Simulation summary

r2SCAN meta-GGA run on NiAuIn [Imma], +2% uniaxial strain along [010] (remark: without LO-TO splitting) finished: highest zone-center phonon frequency = 244 cm⁻¹
r2SCAN meta-GGA run on tetragonal Mg3Cu4Al [P4/mmm, tetragonal], lattice parameters set to Mg3Rh4Al values finished: mean distance to the nearest neighbour = 2.621 Å, mean distance from the Cu site to its first shell of neighbours = 2.753 Å
HSE06+D3 run on monoclinic CaClI [C2/m, monoclinic], under 0.5 GPa pressure finished: longest distance from I to its first shell of neighbours = 3.135 Å, change in volume = -4.220 %
LDA (VWN) run on orthorhombic Sr2Ag [Pnnm, orthorhombic] finished: density of states within about 0.2 eV of the Fermi level = 0.670 states/eV per atom
PET-OMat-S (machine-learned potential) run on Mg3VO4 [P2/c], -1.2% biaxial strain in the (100) plane finished: volume = 9.8 Å³ per atom
DFT-LDA run on TaNb3Co4Si4 [P-43m] finished: bulk modulus = 222 GPa
DFT (PBEsol) run on tetragonal Al5NP4 [I-4, tetragonal] finished: long-wavelength refractive index (mean over directions) = 2.912
SOGGA11 run on cubic TiMoNiAl [F-43m, cubic] finished: volume = 14.6 Å³ per atom